compound  symmetry  system  method  electron effective mass [m₀]
cubic sodium orthoantimonate (Na3SbO4)  P-43n  -2% biaxial strain in the (111) plane  r²SCAN  0.43